[HISS] tetragonal TaNbS4 in I41md (remark: doubtful: the cell and its end members may not have kept one structure): energy of mixing from NbS2 and TaS2 in the P42/mnm structure = -34.50 meV/atom
[MS1] Ta3NbS8 in Immm (remark: doubtful: it includes the strain energy of another functional's geometry): energy of mixing from NbS2 and TaS2 in the P42/mnm structure = -2.696 meV/atom